Calculated properties

bare Cu(111) surface against an AlN(0001) surface with mixed NH2/NH3 termination, three NH2 for every NH3 on the top Al atoms, initial uptake of HfCl4 after the inhibitor acetic acid (100 Pa; a layer with a one-molecule gap in each cell wherever it stays), precursor partial pressure 10 Pa
functional: transition-state theory on rev-vdW-DF2//r²SCAN+rVV10 (no better than guessing on published processes)
remark: this method missed its lab check on sticking probabilities; first steps on ideal surfaces, not a film's selectivity; the limits are for a further step that takes 1 s or no time; this approach missed its lab check on selectivity; uptake on Cu(111) is rough
lower limit of log10 of the uptake rate on Cu(111) over that on AlN (350 °C): -8.9
upper limit of log10 of the uptake rate on Cu(111) over that on AlN (350 °C): 2.1

TiSi2 (Fddd), V_Ti–B complex, B with 4 Si and 2 Ti neighbors
functional: r2SCAN
Bader charge of B: -2.07 e
Bader volume of B: 14.2 Å³

amorphous InGaZnO4, Ga atom (with a share of the trapped electrons; neighbours O at 1.84, 1.91 and 1.91 Å; nearest metal In at 2.64 Å; 1.71 Å from the defect) at an O vacancy holding one H (charge -1; as H on metal; the missing O was bonded to 1 In, 1 Ga and 1 Zn; nearest metals In at 1.6 Å, Ga at 1.7 Å, Zn at 2.5 Å, Zn at 2.7 Å and Ga at 3.7 Å)
functional: r2SCAN
remark: not checked against measurements; a learned potential made the glass; metals trap two of the electrons, and in HSE06 such forms are almost never as stable as charge +1; without the cell's charged background, about 0.2 eV higher per unit of positive charge; with the core hole its sign may differ
initial-state Ga 1s binding-energy shift (relative to its element's mean in the defect-free film): 0.35 eV
initial-state Ga 1s binding-energy shift (relative to the same atom without the defect): 0.27 eV

gaseous SiCpH3, name: (cyclopentadienyl)silane
functional: ωB97M-V//ωB97X-D3(BJ)
remark: not checked against measurements
vertical ionization energy: 8.47 eV
adiabatic ionization energy: 8.14 eV

dissociation of adsorbed CH3CHCH into CH2CHCH* and H* on Al-terminated RuAl(100)
functional: harmonic transition-state theory on RPBE//rev-vdW-DF2
log10 of the forward rate constant in s⁻¹ (200 °C): -5.1
log10 of the forward rate constant in s⁻¹ (300 °C): -2.2
log10 of the forward rate constant in s⁻¹ (400 °C): -0.2
log10 of the backward rate constant in s⁻¹ (300 °C, per site at unit coverages): 1.2

second intermediate in the aqueous cleavage of the Hf-O bond of Hf(OH)3-OTi(OH)3 (a cluster model of doped or mixed HfO2) by HF with H3O⁺, 3 further explicit waters, etchant at 1 mol/L, its parts already together, a path on which the metal first binds the new group; at this point: with the bond whole and a new group other than water on the metal
functional: B3LYP-D4/C-PCM
Hf-O distance (bond to the leaving group): 2.204 Å
Hf-F distance (new bond): 1.971 Å
angle between the new bond and the bond to the leaving group: 89 degrees

amorphous SiO2 with 4.1 OH per nm², band of the antisymmetric C-H stretch of CH2 bonded to two C (mixed with the antisymmetric C-H stretch of CH2 bonded to C and Si; one mode per cell) at the reacting site after the step O-H* + Si(nPr)Cl3 → O-Si(nPr)Cl2* + HCl, 1.5 nm² cell
functional: r²SCAN+rVV10
remark: such values missed their lab check in r2SCAN+rVV10; one small patch, and a learned potential made the glass; the product may have lower forms
harmonic wavenumber: 3035 cm-1
anharmonic wavenumber (Morse estimate): 2904 cm-1
harmonic wavenumber with D in place of H: 2249 cm-1

gas-phase reaction AlEtCl2 → AlHCl2 + C2H4
functional: CCSD(T)//PBE0-D3(BJ)
remark: the same calculation in ωB97M-V missed its lab check
activation enthalpy at 298 K (one step): 157.5 kJ/mol